Calculated properties

Compound; Symmetry; Case; Functional; Remark; Result
ZrPt3; I4/mmm; in the ZrAl3 lattice; DFT-HSE06; -; "density of states within about 0.2 eV of the Fermi energy 0.308 states/eV per atom; average v_F 7.271 10⁵ m/s"
InPbTeF; P4/nmm; -; WC; -; density of states within about 0.2 eV of the Fermi energy 0.439 states/eV per atom
Tl2WBr6; Fm-3m; ε_biax = -3% in the (111) plane, all other strains zero; DFT-PBEsol; -; "density of states within about 0.2 eV of the Fermi energy 0.902 states/eV per atom; strain energy per atom 9.666 meV per atom; average in-plane stress (tensile positive) -2.028 GPa"
ScTa5; Cm; 1 GPa; DFT (LDA); -; density of states within about 0.2 eV of the Fermi energy 1.105 states/eV per atom
UPdZn; P-62m; -; BEEF-vdW; not the ground state; "density of states within about 0.2 eV of the Fermi energy 1.508 states/eV per atom; spin polarization ratio near the Fermi energy 45.32 %; maximum local spin moment 2.345 μ_B"
Ti2W2C3; R-3m; -; DFT-HSE06; -; density of states within about 0.2 eV of the Fermi energy 0.416 states/eV per atom
CdPd5AlGa; I4mm; -; MS0; -; density of states within about 0.2 eV of the Fermi energy 0.336 states/eV per atom
Cu7PtIn; Imm2; -; LAK; -; density of states within about 0.2 eV of the Fermi energy 0.296 states/eV per atom
Ti2Ta2Nb2C3; C2/m; +0.75% biaxial strain in the (001) plane; DFT-r2SCAN; -; "density of states within about 0.2 eV of the Fermi energy 0.488 states/eV per atom; strain energy per atom 1.855 meV per atom; average in-plane stress (tensile positive) 2.953 GPa"
GaBiS; R-3m; -; r²SCAN+rVV10; -; density of states within about 0.2 eV of the Fermi energy 0.262 states/eV per atom
Fe6IrSi; R-3m; on the lattice of Fe6IrGa; DFT-HSE06; -; "density of states within about 0.2 eV of the Fermi energy 0.187 states/eV per atom; spin polarization ratio near the Fermi energy 25.03 %; maximum local spin moment 3.373 μ_B"
Ga2AlBP3Sb; P3m1; -; DFT-PBEsol; -; density of states within about 0.2 eV of the Fermi energy 0.155 states/eV per atom